r²SCAN+rVV10 on rev-vdW-DF2 geometries predicts that an ordered monolayer of the amine C4H11N (R-NH2 → RNH2*, R = butyl) on bare Al(111) surface (packing density 4.15 molecules/nm², 2 per supercell) (remark: not checked against measurements; a thicker slab binds a little more weakly) has a SAM formation energy per molecule vs the unfunctionalized surface and gas-phase precursor (negative if exothermic) of -0.90 eV.